compound, space group, case, functional, result
SiC, "P63mc, #186", "substitutional Ni on the Si site at the Si-core vacancy-type Frank partial, 4H polytype, Burgers vector 1/4[0001], line along ⟨11-20⟩, fault plane (0001), lowest core structure found, one defect per 12.3 Å of line", r²SCAN, "distance between Ni and its closest neighboring atom at the core, charge -1 2.02 Å; q_Löwdin(Ni) at the dislocation core, defect charge q = -1 0.83 e; Hirshfeld-projected atomic moment of nickel at the dislocation core for defect charge -1 0.78 μ_B; distance from the dislocation core center to the most stable site, q = -1 2.2 Å; excess Voronoi cell volume in the defect-free core at its preferred segregation site (charge state -1) 13.7 %"
InP, "F-43m, #216", "In-site Ni at a perfect 60° dislocation with In core, Burgers vector 1/2⟨110⟩, line along ⟨110⟩, glide plane (111), core structure: glide set, with a 5/7 ring and a single period, one defect per 16.7 Å of line", r²SCAN, "distance between Ni and its closest neighboring atom at the core, charge 0 2.20 Å; q_Löwdin(Ni) at the dislocation core, defect charge q = 0 0.66 e; Hirshfeld-projected atomic moment of nickel at the dislocation core for defect charge 0 0.60 μ_B; distance from the dislocation core center to the most stable site, q = 0 3.0 Å; excess Voronoi cell volume in the defect-free core at its preferred segregation site (charge state 0) 2.7 %"